Calculated properties

formula  symmetry  case  functional  remark  result
amorphous InGaZnO4 of low density (4.75 g/cm³)  -  O atom (neighbours In at 2.08 Å (which has 4 O), In at 2.09 Å (5 O), In at 2.13 Å (3 O); 2.43 Å from the defect) at an O vacancy (charge 0; the missing O was bonded to 2 In and 1 Ga; nearest metals In at 1.5 Å, Ga at 1.7 Å, Zn at 2.5 Å, In at 2.7 Å and Ga at 3.0 Å), 1 eV broadening, energy scale calibrated to ZnO's measured peak  r²SCAN with a full core hole  not checked against measurements; a learned potential made the glass; includes a lasting rearrangement of the glass  X-ray absorption cross-section σ at O K-edge peak 1 of 3 1.42 Mb; O K-edge XAS peak cross-section (peak 2 of 3) 0.59 Mb; σ_abs at the 3rd of 3 O K-edge peaks 0.44 Mb
Cu  Fm-3m  adsorbed atomic B on the (111) surface, unreconstructed, with the B step (close-packed, with a triangular microfacet), on the vicinal (332) surface with terraces 11.7 Å wide, one B per 7.6 Å of step, with B at the step, bonded to 1 Cu of the step's foot, 2 Cu of the step's edge and 2 Cu of the terrace  GGA-PBEsol  -  z − z(unrelaxed step edge) -0.64 Å; Δx from the unrelaxed step edge (+x towards the lower terrace) 1.75 Å; minimum B-Cu distance 1.96 Å
ordered Hf0.5Zr0.5O2  Pc, monoclinic  Ag on the Hf site, polar orthorhombic phase, Hf and Zr in alternate (001) planes, charge -2, spin 1/2, about C1 symmetry, nucleus: O with 2 Zr at 2.12 to 2.19 Å, 1 Hf at 2.19 Å and 1 Ag at 2.21 Å, 2.21 Å from the atom with the most spin  DD-PBE0 on HSE06 geometries  the sign means little, as η is near 1  quadrupolar coupling constant χ of oxygen-17 1.31 MHz
SiN(CH3)2(ads) + H(ads) → HN(CH3)2(ads) + Si(ads) on Si-terminated HfSi(210) (axes b < c < a)  -  -  r²SCAN+rVV10//rev-vdW-DF2  the same calculation in rev-vdW-DF2 missed its lab check  activation energy relative to the separately adsorbed reactants 1.60 eV
the reaction Ru(cymene)(tmm)* → Ru(CH2C(CH)CH2)(cymene)* + H* on Ru(0001) precovered with 1.9 tmm per nm²  -  1.59 nm² cell, cymene: p-cymene, tmm: trimethylenemethane  harmonic transition-state theory on optB88-vdW//rev-vdW-DF2  the same calculation in rev-vdW-DF2 missed its lab check on clean surfaces' barriers; the barrier may be too low, as DFT didn't follow the whole path; may be too fast, as any rise to the separated fragments isn't counted  log10 k_fwd (s⁻¹) at 200 °C 6.9; log10 k_fwd (s⁻¹) at 300 °C 7.7; log10 k_fwd (s⁻¹) at 400 °C 8.3
hydroxylated hexagonal La2O3(0001), with 10.0 OH per nm²  -  F atom (bonded to La of the surface; accepting 3 H bonds from O) of reacted HF (split into F (on La) and H (on O)), coverage 0.83 per nm²  r²SCAN ΔSCF on r²SCAN+rVV10 geometries  its lab check passed, but had no case like this; one of several forms of this termination; the surface is metastable, as it has a lower form; other products may be lower; a little less sure, as it converged slowly  F 1s binding energy (referenced to the vacuum level of the adsorbate-free surface, calibrated to one measured line) 687.21 eV
zinc-blende GaAs  F-43m  Si on As's site next to Te on As's site, charge 0, atom: Te with 4 Ga at 2.66 to 2.71 Å, part of the defect  PBEsol ΔSCF on r²SCAN geometries  such values missed their lab check, which had only other elements; one k-point can split like atoms by about 0.3 eV  Te 3d core-level binding energy shift relative to substitutional Te on the As site in charge state +1 -0.26 eV
(101) surface of α-cristobalite SiO2 with 4.9 Q³ silanols/nm²  -  band of the O-H stretch of weakly hydrogen-bonded OH bonded to Mg and Si (one mode per cell) at the reacting site after the step Mg-O-H* + Hf(NMe2)4 → Mg-O-Hf(NMe2)3* + HNMe2 (earlier: MgCp2 binds at O-H and loses Cp as CpH, then H2O replaces the grafted group's Cp with OH, releasing CpH), 1.6 nm² cell  GGA-PBEsol  the product may have lower forms  mean length of the bonds involved in the stretch 0.987 Å
O vacancy near the interface of amorphous Al2O3 on single-layer WSe2  -  5.8 Å into the amorphous Al2O3 from interface 1, at a site bonded to 4 Al  HISS  one site in one model; one charge is only metastable; an unsure charge correction; a lower structure may be missing; the same calculation in HSE06 missed its lab check  ε(+2/+1) − E_VBM (monolayer WSe2) 2.94 eV; ε(+2/0) − E_VBM (monolayer WSe2) 2.22 eV
bare w-ZnO(10-10)  -  surface O atom (bonded to Zn, and to W of the adsorbate; 2.0 Å above the adsorbate-free surface's top heavy atom) beside the adsorbed product of the step WF5* → WF4* + F* (earlier: WF6 dissociates at its bond to F), coverage 0.75 per nm²  r²SCAN+rVV10  the product may have lower forms  r(O-Zn) 1.99 Å; O–W bond length to the adsorbate 1.76 Å
Al(111) (clean surface)  -  ordered monolayer of the thiol C11H24OS (R-SH → RS* + ½ H2, R = 11-hydroxyundecyl), 3.63 molecules per nm², 1 per cell  r²SCAN+rVV10 on rev-vdW-DF2 geometries  not checked against measurements; a thicker slab binds a little more weakly  monolayer formation energy per molecule from the uncoated substrate and the vapor (negative values favorable) -2.14 eV
RhF6* → RhF5* + F* on Al/Rh-terminated RhAl(110) with 4.0 preadsorbed C2H5 per nm²  -  1.01 nm² cell  harmonic transition-state theory on optB88-vdW//rev-vdW-DF2  the same calculation in rev-vdW-DF2 missed its lab check on clean surfaces' barriers; the layer rearranges into a higher form than its reference, and a lower one may exist; an adsorbed state may be short-lived; it may split as it lands; may be too fast, as any rise to the separated fragments isn't counted  log10 k_fwd (s⁻¹) at 200 °C 12.5; log10 k_fwd (s⁻¹) at 300 °C 12.6; log10 k_fwd (s⁻¹) at 400 °C 12.6
V_O defect in the interface region of a-SiO2 on a-InGaZnO4  -  0.8 Å into the amorphous InGaZnO4 from interface 1, total charge +2, reaction: among the atoms of H in the O vacancy + H on a nearby anion, a step that breaks Zn-O, Zn-O, O-H and Si-H and forms Ga-O, Zn-O, Zn-O, O-H and Si-H  HISS  one path at one site in one model; may include a change elsewhere in the stack; only one step of a longer route, starting from an intermediate; the reactants have a lower arrangement; not checked against measurements  ΔE_rxn 0.14 eV
alpha-aluminum(III) oxide  R-3c, rhombohedral  Mn on the Al site, charge 0, spin 2, about C1 symmetry, nucleus: O with 3 Al at 1.83 to 1.95 Å and 1 Mn at 1.97 Å, 1.97 Å from the atom with the most spin  r²SCAN on HSE06 geometries  -  quadrupolar coupling constant χ of oxygen-17 2.12 MHz; ∫(ρ↑ − ρ↓) dV over the atom's Voronoi cell 0.081 electrons
monoclinic hafnium(IV) oxide  -  Ba on the Hf site adjacent to Nb on the Hf site, in its lowest form at each charge  DD-r²SCAN  not checked against measurements  (-1/-2) charge transition level above the VBM 4.64 eV; dε(-1/-2)/dP, referenced to the VBM 12 meV/GPa; pressure derivative of the (-1/-2) level depth below the conduction-band minimum -4 meV/GPa
adsorbate-free β-Si3N4(0001)  -  surface N atom (bonded to H and 2 Si; 0.4 Å below the adsorbate-free surface's top heavy atom; one of 2 alike) beside reacted SiH2(NHtBu)2 (split into C8H19N2Si (on N and Si), H (on Si) and 2 × H (on N)), coverage 0.67 per nm²  r²SCAN ΔSCF on r²SCAN+rVV10 geometries  its lab check passed, but had no case like this; the surface is metastable, as it has a lower form; other products may be lower  N 1s binding energy (referenced to the vacuum level of the adsorbate-free surface, calibrated to one measured line) 402.87 eV; E_B(N 1s) − E_B(substrate N 1s) 0.24 eV; initial-state component of the N 1s binding energy shift with respect to the substrate line -0.19 eV; final-state term of ΔE_B(N 1s) relative to the substrate peak 0.43 eV
(0001)-oriented 4H-SiC in which every outermost silicon atom carries one hydrogen atom  -  etch step (*C)3Si• + COF2(g) → (*C)3SiF + COF(g) (the dangling bond taking F from COF2), 0.98 nm² cell  HSE06-D3(BJ)//r²SCAN+rVV10  on the hexagonally stacked one of this polytype's two terraces  theoretical band gap of the thin slab before the reaction step, including surface states 2.21 eV; highest occupied orbital energy of the initial slab on the absolute vacuum scale -5.63 eV; slab conduction band minimum (CBM) including surface states, relative to vacuum, before reaction -3.42 eV; theoretical gap between the highest occupied and lowest unoccupied levels of the thin slab at the TS, including surface states 1.11 eV; theoretical HOMO–LUMO gap of the thin slab after the step (including surface states, any gaseous product removed) 3.42 eV; highest occupied orbital energy ε_HOMO of the slab relative to E_vac (post-step, any volatile product removed) -6.71 eV
bare monoclinic ZrO2(-111)  -  gain peak (mostly the symmetric C-H stretch of CH3 bonded to N) in the infrared difference spectrum (after less before, reacting groups only, field normal to the surface, 20 cm-1 line width) of the step SiMe3(NMe2) → SiMe3* + NMe2*, 1.3 nm² cell  r²SCAN+rVV10  such values missed their lab check in r2SCAN+rVV10; the product may have lower forms  harmonic frequency 2939 1/cm
insertion reaction YCl3 + SiF2 → Y(SiClF2)Cl2 in the gas phase  -  -  transition-state theory with Eckart tunneling on PW6B95-D3(BJ)//ωB97X-D3(BJ)  the same calculation in ωB97M-V missed its lab check on rates; overstated, as the saddle lies below the reactants; may be far slower at low pressure  log10 rate constant (cm3 molecule-1 s-1, 100 °C, high-P limit) -11.2; log10 rate constant (cm3 molecule-1 s-1, 200 °C, high-P limit) -11.9; log10 rate constant (cm3 molecule-1 s-1, 300 °C, high-P limit) -12.3; log10 rate constant (cm3 molecule-1 s-1, 400 °C, high-P limit) -12.5
AlCl4 on η2-CuAl(001), Al/Cu termination, axes chosen so that b < c < a  -  -  rev-vdW-DF2  some starts fell apart, so it may be short-lived  nearest surface Cu distance from adsorbate Al 2.31 Å; shortest bond between an Al atom of the adsorbate and an Al atom of the surface 3.06 Å; nearest surface Al distance from adsorbate Cl 2.38 Å; length of the longest Al-Cl bond within the adsorbed species 2.41 Å
hydroxylated β-Ga2O3(010) with 5.8 terminal and 5.8 bridging OH/nm²  -  reaction O-H* + O-GaCl2* → (O)2GaCl* + HCl (later ligand exchange; following O-H* + GaCl3 → O-GaCl2* + HCl; the grafted Ga is bonded to one O and two OH of the surface), 1.37 nm² cell  transition-state theory on rev-vdW-DF2//r²SCAN+rVV10  r2SCAN+rVV10 missed its lab check on barriers; a lower path may exist; the products lie above the transition state; the saddle may be that of another motion  log10 of k in 1/s for the activated step at a temperature of 100 °C -2.8; log10 of k in 1/s for the activated step at a temperature of 200 °C 0.7; log10 of k in 1/s for the activated step at a temperature of 300 °C 3.0; log10 of k in 1/s for the activated step at a temperature of 400 °C 4.5
bare IrO2(110)  -  etch step CCl4(g) → CCl3 (on 1 Ir) + Cl (on 1 Ir), where the CCl3 is held only through its Cl, with no bond from its C to the surface (CCl4 breaking its C-Cl bond), 1.20 nm² cell  RPBE//r²SCAN+rVV10  not checked against measurements; a far lower form of the product probably exists; its electronic state is in doubt  reaction energy referenced to the separated reactants -0.23 eV
B-decorated Σ3 (112)[1-10] coherent twin boundary of bcc W  -  1.36 solute atoms per nm²  RPBE  the same calculation in r2SCAN missed its lab check  E_seg at the most stable site (reference: most stable site in bulk W, negative = bound) -1.54 eV
the gas-phase ion-pair formation e⁻ + YCl2(NHtBu) → YCl2⁻ + NHtBu⁺ (rearranged) + e⁻  -  -  B2GP-PLYP-D3(BJ)//ωB97X-D3(BJ)  not checked against measurements  E_th (thermochemical, 0 K) 7.50 eV